hydroxylated (101) face of α-cristobalite SiO₂ with 4.9 OH nm⁻² present as single silanols, band of the O-H stretch of weakly hydrogen-bonded OH bonded to Si (the higher in wavenumber of 2 such; one mode per cell) at the reacting site before the step O-HfI3* + NH3 → O-HfI2(NH2)* + HI (earlier: HfI4 binds at O-H and loses I as HI), in-plane cell area of 1.6 nm² / PBEsol (remark: not checked against measurements) / IR band intensity per simulation cell (electric field along the surface normal) 1.1 km/mol